[PBE] tetragonal YInN2 (space group #123): density of electronic states g(E) within roughly 0.2 eV on either side of the Fermi level = 0.020 states/eV per atom
[LDA] Sn2GeSi5 (space group Pm) (remark: doubtful: the gap is so narrow that the bands may be inverted): direction-averaged hole mass m_h (harmonic mean) = 0.139 mₑ